DFT results

We ran r²SCAN+rVV10 on the reaction O-H* + CoCp(CO)2 → O-Co(CO)2* + CpH (CoCp(CO)2 = dicarbonyl(cyclopentadienyl)cobalt) on a-SiO2 with a surface OH coverage of 4.1 per nm² (1.45 nm² cell) (remark: one patch of a glass that a learned potential made; other bonds change too; the slab has a lower form) and found that its length of the Co-O bond created by the reaction, measured in the product is 1.95 Å.